Calculated properties

Compound	Space group	Theory	Remark	Spin polarisation of a current along its best direction [%]	Largest altermagnetic splitting [eV]	Mean altermagnetic splitting [eV]
ZrCoGa	P-62m	r2SCAN	not an altermagnet	0.00	0.00	0.000
Ca₂CoRu₃B₄	C2, monoclinic	r2SCAN	not an altermagnet	0.00	0.00	0.000
Cu₆FeO₈	Fm3̄m, cubic	r2SCAN+U	not an altermagnet	0.00	0.00	0.000
wolframite-type MnMoO₄	P2/c, monoclinic	r2SCAN+U	not an altermagnet	0.00	0.00	0.000